First-principles data

cubic Al3Sc in Pm-3m, cubic, substitutional Pd solute on the Al site at a coherent (111) twin boundary, mirror-type twin boundary, with respect to the same species on its bulk site by RPBE on rescaled r2SCAN geometries (VASP) (remark: not checked against measurements) -> site energy (0.0 Å from the fault's middle, beside 8 Al and 4 Sc) -0.113 eV, site energy (2.3 Å from the fault's middle, beside 8 Al and 4 Sc) 0.083 eV
cubic GaP in F-43m, cubic, substitutional N solute on the P site at a coherent (111) twin boundary, rotational twin, q = 0, referenced to the corresponding bulk site by r2SCAN (VASP) (remark: not checked against measurements) -> site energy (1.2 Å from the fault's middle towards the cation face, in hexagonal stacking) 0.014 eV, site energy (2.0 Å from the fault's middle towards the anion face, in cubic stacking) 0.017 eV, site energy (4.3 Å from the fault's middle towards the cation face, in cubic stacking) 0.007 eV, site energy (5.1 Å from the fault's middle towards the anion face, in cubic stacking) 0.001 eV, site energy (7.5 Å from the fault's middle towards the cation face, in cubic stacking) 0.000 eV